Q: What does PBE+D3(BJ) give for Sb substituting for S (site 2 of 2) in In4TeSeS2 [P3m1] (1 in 8) (remark: doubtful: the moment doesn't fit the electron count, so bands are partly filled on this k-mesh)?
A: The net magnetic moment of the simulation cell (spin only) is 0.778 μ_B and the maximum site-projected spin moment is 0.074 μ_B.

Task: estimate the DFT-r2SCAN result for a neutral Zr-on-Sb antisite (3-fold site) in SrZrPd2Sb2 [R3m] (24-atom cell).
Answer: net magnetic moment of the simulation cell (spin only) 0.993 μ_B and maximum site-projected spin moment 0.216 μ_B